compound, symmetry, system, theory, result
ThGa, Cmcm, -, r2SCAN meta-GGA, "near-Fermi-level density of states (DOS, window half-width ≈ 0.2 eV) 0.838 states/eV per atom; average Fermi velocity 3.947 10⁵ m/s; arithmetic mean of the Voigt and Reuss shear moduli 47.12 GPa; aggregate Young's modulus Y (VRH) 118.3 GPa; Poisson's ratio from the Hill-averaged bulk and shear moduli 0.255; polycrystalline longitudinal elastic wave velocity vl 3.837 km/s"
γ-TiCu, -, -, BLYP, "near-Fermi-level density of states (DOS, window half-width ≈ 0.2 eV) 0.624 states/eV per atom; average Fermi velocity 3.834 10⁵ m/s"
Th2Au, I4/mcm, -, DFT (PBEsol), "near-Fermi-level density of states (DOS, window half-width ≈ 0.2 eV) 1.228 states/eV per atom"
Ca2HgSb, Fm-3m, ε_biax = +1% in the (111) plane, DFT-LDA, "near-Fermi-level density of states (DOS, window half-width ≈ 0.2 eV) 0.712 states/eV per atom; average Fermi velocity 5.718 10⁵ m/s; average in-plane stress (σxx + σyy)/2 (tensile > 0) 0.930 GPa"
TiMoSi2, P2_1/m, -, DFT-LDA, "near-Fermi-level density of states (DOS, window half-width ≈ 0.2 eV) 0.554 states/eV per atom"
VW3MoC4N, Cm, -, r2SCAN meta-GGA, "near-Fermi-level density of states (DOS, window half-width ≈ 0.2 eV) 0.150 states/eV per atom"
MoGeSi, I4mm, ε_biax = -1.5% in the (001) plane, DFT-LDA, "near-Fermi-level density of states (DOS, window half-width ≈ 0.2 eV) 0.142 states/eV per atom; energy difference ΔE with respect to the unstrained lattice 9.430 meV atom⁻¹; average in-plane stress (σxx + σyy)/2 (tensile > 0) -7.345 GPa; average Fermi velocity 4.545 10⁵ m/s"
Al4PbSi, R3m, -, r²SCAN+rVV10, "near-Fermi-level density of states (DOS, window half-width ≈ 0.2 eV) 0.377 states/eV per atom"
Ge4SiC3, P3m1, -, DFT (PBE), "near-Fermi-level density of states (DOS, window half-width ≈ 0.2 eV) 0.173 states/eV per atom"
RuH3, R-3c, pressure: 12 GPa, DFT-LDA, "near-Fermi-level density of states (DOS, window half-width ≈ 0.2 eV) 0.218 states/eV per atom; largest atomic spin magnetic moment 0.000 Bohr magnetons"
HfZrSi2, Pmc21, +1.6% biaxial strain in the (010) plane, DFT (PBE), "near-Fermi-level density of states (DOS, window half-width ≈ 0.2 eV) 0.254 states/eV per atom; energy difference ΔE with respect to the unstrained lattice 8.091 meV atom⁻¹; average in-plane stress (σxx + σyy)/2 (tensile > 0) 4.547 GPa"
Ru2Ni2SiGe, P3m1, pressure: 2.5 GPa, r2SCAN meta-GGA, "near-Fermi-level density of states (DOS, window half-width ≈ 0.2 eV) 0.599 states/eV per atom"